Simulation summary

| Crystal | Case | Functional | Remark | Result |
|---|---|---|---|---|
| O vacancy near the amorphous HfO$_{2}$/amorphous Al$_{2}$O$_{3}$ interface | 5.1 Å deep in the a-Al$_{2}$O$_{3}$ layer measured from interface 2, bonded to 3 Al | hybrid DFT (HSE06) | one site in one model | M$_{tot}$ (spin) for charge state 0 0.00 μB; shortest Al-Al distance across the vacancy in charge state 0 2.66 angstrom |
| interstitial O near the a-Al$_{2}$O$_{3}$/a-InGaZnO$_{4}$ interface | within amorphous InGaZnO$_{4}$, 0.5 Å off interface 1, attached to 1 O in charge state q = +2, to 2 Ga and 1 Zn in charge state q = -2 | hybrid DFT (HSE06) | one site in one model; the defect moves or rebonds away from this site | M$_{tot}$ (spin) for charge state -1 1 μB; closest-neighbor bond length of the O atom, to Ga, charge state -1 1.801 angstrom; net atomic charge on the O atom from IAO population analysis, charge state -1 -0.94 e; highest Hirshfeld atomic spin density, on O, q = -1 0.86 μB |